First-principles data

Compound, Symmetry, System, Functional, Remark, Formation energy per atom [eV atom⁻¹]
Cs2AuBi, Cmcm, -, SG4, -, -0.36
C1 Cu1 N1 O1, "P21/m, monoclinic", -, rev-vdW-DF2, -, -0.36
Ag2 Cu1 Ni3 Sn2, "Pm, monoclinic", -, HSE, doubtful: it includes the strain energy of another functional's geometry, 0.01
Mo3 Se4, "R-3m, rhombohedral", -, r2SCAN+rVV10, not the ground state, -0.10
Mg3Y3PtCu2, P-62m, -, OFR2, -, -0.44
Ag4 Au4 Cd1, "I4/mmm, tetragonal", -, HSE, -, -0.10
Co3 Ni2 Ru2, "R3m, rhombohedral", -, r²SCAN, not the ground state, 0.17
C5 Nb4 Si1, "R3m, rhombohedral", -, r2SCAN+rVV10, -, 0.36
SrCuSeF, P4/nmm, -, HSE, doubtful: it includes the strain energy of another functional's geometry, -2.22
B1 Hf1 Zr1, "P21/m, monoclinic", "P21/m-ordered, unlike-pair fraction 64%", PET-OMAD-S (machine-learned potential), -, -0.53
Li2AuTaSe2S2, Fmm2, -, PET-MAD-S 1.6 (machine-learned potential), -, -0.95
Ag4AlGaB2S8, C2, -, MACE-MPA-0 (machine-learned potential), -, -0.43
Ni1 Rh1 Ta5 V1, "P1, triclinic", "P1-ordered, unlike-pair fraction 58%", r2SCAN+rVV10, doubtful: it includes the strain energy of another functional's geometry, -0.19
Co2 Fe8 Pd1 Pt1, "C2/m, monoclinic", -, LDA, doubtful: it includes the strain energy of another functional's geometry, 0.08
TaNb3Co2Si4, Cm, -, PET-OMat-S (machine-learned potential), -, -0.69
Ca1 Ir1 Pd1, "Imma, orthorhombic", -, BLYP, -, -0.70
As1 C2 O1 Zr4, "R-3m, rhombohedral", -, MS2, doubtful: it includes the strain energy of another functional's geometry, -1.44
Mg4AuCu2Ga, R-3m, -, GGA-PBEsol, -, -0.22
InB4NP4, R3m, -, MACE-MPA-0 (machine-learned potential), -, -0.11
Nb1 Ni6 Ti5, "Immm, orthorhombic", -, r²SCAN, -, -0.35
Ge1 Na2 Te4 Zn1, "I-4, tetragonal", -, vdW-DF-C09, doubtful: it includes the strain energy of another functional's geometry, -0.40
ZrSi3C4, Amm2, -, MACE-MPA-0 (machine-learned potential), -, 0.00
O1 Sn3, "R32, rhombohedral", -, MACE-MPA-0 (machine-learned potential), doubtful: it relaxed to a cell whose proportions differ from the given one's by over 8%, -0.44
Ag1 Au1 Pd2 Zn1, "Cmcm, orthorhombic", -, PET-OMat-S (machine-learned potential), -, -0.32